DFT results

- 4H-SiC(000-1) with one H on each top C atom, after adsorbing 6.1 O per nm², removal of one surface atom as Si(g), 0.98 nm² surface cell: RPBE//r2SCAN+rVV10 (remark: not checked against measurements; a rebuilt layer, which a real surface needn't reach; an upper bound; on the hexagonally stacked one of this polytype's two terraces; this coverage is unstable against its neighbours, or a lower structure was missed) ΔE_removal at the most favorable site found, with any ligands drawn from the surface 8.63 eV
- H-terminated Ge(111) (one H per top Ge atom) with 2.4 H per nm² replaced by Br, removal of one surface atom as GeBr(g), 1.25 nm² surface cell: RPBE//r2SCAN+rVV10 (remark: not checked against measurements; an upper bound) ΔE_removal at the most favorable site found, with any ligands drawn from the surface 3.46 eV
- GaN(10-10) (one NH2 per top Ga, one H per top N) after HF adsorption of 4.1 nm⁻², removal of one surface atom as NH3(g), 0.99 nm² surface cell: RPBE//r2SCAN+rVV10 (remark: not checked against measurements; an upper bound) ΔE_removal at the most favorable site found, with any ligands drawn from the surface 0.02 eV